DFT results

- L11 PtCu (11-20), film thickness 4.1 Å: DFT (PBE) work function 4.93 eV
- AuCuSn2 [P312], (11-20) surface, 11.0 Å film: DFT (PBEsol) work function 4.35 eV
- ordered Hf0.25Zr0.75 (11-20) [P-6m2, hexagonal], film thickness 4.8 Å: RPBE work function 3.13 eV
- WReB (110) [Fmmm, orthorhombic], film thickness 8.1 Å: DFT (PBE) work function 4.43 eV
- MnCo2 [P-3m1], (0001) surface, 17.8 Å film: DFT (PBE) (remark: doubtful) work function 4.80 eV
- SnSi2CGe2 (100) [Imm2, orthorhombic], film thickness 7.5 Å: DFT (PBEsol) work function 4.82 eV
- MnFeNi2 (100) [I-4m2, tetragonal], film thickness 7.1 Å: DFT (PBE) work function 4.31 eV
- O3-sodium cobalt oxide (11-20), film thickness 7.3 Å: DFT (PBE) work function 3.36 eV